{"formula": "a-InGaZnO4 (cooling rate 3 K/ps)", "case": "O atom (bonded to 2 In, 1 Ga and 1 Zn; to 2 In and 2 Zn without the defect; 2.67 Å from the defect) at interstitial H (charge -1; as H on metal; nearest metals In at 1.9 Å, Zn at 1.9 Å, Zn at 2.5 Å, In at 3.2 Å and In at 3.3 Å)", "xc": "LAK on r2SCAN geometries", "remark": "such values missed their lab check; a learned potential made the glass; usually not the lowest form at this charge; includes a lasting rearrangement of the glass; the sign means little, as η is near 1", "NQCC C_Q for ¹⁷O [MHz]": 1.17}